At the PBEsol ΔSCF on r2SCAN+rVV10 geometries level, a surface Ga atom (bonded to 3 O, and to N of the adsorbate; 1.0 Å below the adsorbate-free surface's top heavy atom) beside reacted Ta(NMe2)5 (split into C8H24N4Ta (on Ga and O) and C2H6N (on Ga)) on clean amorphous InGaZnO₄ (at a coverage of 0.86/nm²) (remark: its lab check passed, but had no case like this; one small patch, and a learned potential made the glass; its calibration, in a metal, may not carry over; other products may be lower) shows an EB(Ga 2p3/2) (adsorbate-free surface E_vac = 0, calibrated to one experimental line) of 1123.12 eV.